HSE06 predicts that Zn4MnTe4Se (#82) has a calculated least direct gap of 2.44 eV and a calculated band gap with spin-orbit coupling of 2.25 eV.
r2SCAN gives calcite-type SrCO3 (#167) a density of 3.40 g/cm³, an energy above competing phases of 53 meV/atom and a cohesive energy of 6.00 eV/atom. Measurements on SrCO3 (Pnma) find a density of 3.7 g/cm³ (288 to 298 K).
r2SCAN+DMFT at 600 K with a fixed double counting, paramagnetic gives B2 TiOs (#221) a paramagnet's gap by DMFT of 0.0 eV, a mass enhancement by DMFT of 1.10, an electronic heat capacity coefficient γ by DMFT, per formula unit of 0.8 mJ/(mol K²), a largest instantaneous local moment along one axis by DMFT of 1.53 μB and a paramagnet's largest lasting local moment along one axis by DMFT of 0.00 μB. Experimentally, it has a band gap of 0 eV (B2, a metal, no gap).
CAM-B3LYP gives B1 LiBr a calculated band gap by CAM-B3LYP of 9.29 eV. As measured, LiBr (Fm-3m) has a band gap of 7.6 eV (NaCl structure).
r2SCAN predicts that yttrium nickel carbide (YNiC) (#131) has a density of 5.85 g/cm³, an energy above competing phases of -36 meV/atom, a cohesive energy of 5.94 eV/atom and a states at Fermi level of 0.36 per eV per atom.
r2SCAN predicts that cobalt tin sulfide (Co4SnS8) (#216) has a bulk modulus of 82 GPa.
r2SCAN+DMFT at 600 K with a fixed double counting predicts that Ti6In2O (C2/m) has a magnetic ions' share of the states at the poorer edge of the gap by DMFT, taken as 0 if there is no gap or a wide band sets it of 0.00 %.
r2SCAN gives the (30-1) surface of Mg2Ge2As3P (#5) an ionization potential of 5.31 eV.
r2SCAN predicts that CoRu3 intermetallic (#187) has a largest atomic moment of 1.82 μB, a magnetisation of 0.37 T, a size of the spin polarisation at Fermi level of 15.3 % and a lead of parallel spins over the best other order of 22 meV per magnetic atom.
r2SCAN gives Zr4IrGa (I422) a bulk modulus of 131 GPa.
r2SCAN+rVV10 gives the (001) surface of MoGa2 intermetallic (#70) a work function of 4.32 eV.
r2SCAN predicts that the (100) surface of mercury iron oxide (HgFe2O4) (#227) (remark: may be polar) has a surface energy of 0.86 J/m².
r2SCAN gives RhCd4 (Im-3m) a volume of 23.8 Å³ per atom.
r2SCAN predicts that potassium lithium arsenide (KLi2As) (#59) has a formation energy of -0.72 eV per atom.
PBEsol+Gutzwiller gives lithium titanium oxide (LiTiO2) (#141) (bands: pbesol) a mass enhancement by the Gutzwiller approximation of 1.11, an electronic heat capacity coefficient γ by the Gutzwiller approximation, per formula unit of 3.1 mJ/(mol K²) and a root-mean-square local moment along one axis by the Gutzwiller approximation, on the most magnetic site of 1.328 μB.
r2SCAN gives HfVMo intermetallic (#74) a bulk modulus of 184 GPa.